Computed values

compound  case  theory  remark  result
(0001)-oriented β-Si₃N₄ with 6.0 NH₂ and 6.0 NH surface species per nm²  band of the antisymmetric Si-N stretch of N bonded to Hf and two Si (one mode per cell) at the reacting site after the step N-H* + HfCl4 → N-HfCl3* + HCl, supercell cross-section 1.5 nm²  PBEsol  not checked against measurements; the product may have lower forms; rough, from few k-points  integrated IR absorption intensity per cell, summed over both in-plane polarisations 710 km/mol
α-cristobalite SiO2(101) with 4.9 single silanols per nm²  band of the bend of OH bonded to Si (the highest in wavenumber of 3 such; one mode per cell) at the reacting site after the step Si-O-H* + HfCl4 → Si-O-HfCl3* + HCl (earlier: SiCl4 binds at O-H and loses Cl as HCl, then H2O replaces the grafted group's Cl with OH, releasing HCl (three times)), 1.6 nm² cell  r2SCAN+rVV10  not checked against measurements; the product may have lower forms  absolute IR intensity A per cell (E-field perpendicular to the surface) 12 km/mol
hydroxylated m-HfO₂(1̄11) with 2.3 terminal and 2.3 bridging OH groups per nm²  band of the bend of OH bonded to two Hf (the 2nd highest in wavenumber of 6 such; one mode per cell) at the reacting site after the step O-H* + TaCl5 → O-TaCl4* + HCl, supercell cross-section 1.3 nm²  r2SCAN+rVV10  not checked against measurements; the product may have lower forms  absolute IR intensity A per cell (E-field perpendicular to the surface) 3.2 km/mol
bare Si(100), with buckled dimers (p(2×2))  band of the rock of CH3 bonded to N (the highest in wavenumber of 3 such; 3 modes per cell) at the reacting site after the step HfCp(NMe2)3 → Hf(C5H5)(NMe2)2* + NMe2*, 1.2 nm² cell  r2SCAN+rVV10  not checked against measurements; the product may have lower forms  absolute IR intensity A per cell (E-field perpendicular to the surface) 8.6 km/mol
bare Mo(110)  band of the torsion of CH3 bonded to three Mo (one mode per cell) at the reacting site after the step GaMe3 → GaMe2* + Me*, 1.1 nm² cell  r2SCAN+rVV10  not checked against measurements; the product may have lower forms  absolute IR intensity A per cell (E-field perpendicular to the surface) 0.1 km/mol
a-InGaZnO₄ (6.9 OH/nm²)  band of the O-H stretch of weakly hydrogen-bonded OH bonded to Ga (one mode per cell) at the reacting site before the step O-H* + Si2Cl6 → O-Si(SiCl3)Cl2* + HCl (SiCl3 = trichlorosilyl), supercell cross-section 1.2 nm²  rev-vdW-DF2  not checked against measurements; one small patch, and a learned potential made the glass  absolute IR intensity A per cell (E-field perpendicular to the surface) 5.7 km/mol
fully passivated Ge(100)-2×1 with one SH on each dimer atom along one side of the row and one H on each along the other  band of the Hf-Cl stretch of Cl bonded to Hf (the lower in wavenumber of 2 such; one mode per cell) at the reacting site after the step S-H* + HfCl4 → S-HfCl3* + HCl, supercell cross-section 1.3 nm²  r2SCAN+rVV10  not checked against measurements; the product may have lower forms  absolute IR intensity A per cell (E-field perpendicular to the surface) 0.3 km/mol